Calculated properties

AgGaSnO2 (space group P-3); r2SCAN+rVV10; formation energy per atom: -1.28 eV per atom
Ir2SiO6 (space group P4_2/mnm); r2SCAN meta-GGA; formation energy per atom: -1.49 eV per atom
Nb5Fe3 (space group P4/mmm); r2SCAN meta-GGA; formation energy per atom: 0.06 eV per atom
MnFeB2 (space group Amm2); r2SCAN meta-GGA; formation energy per atom: -0.39 eV per atom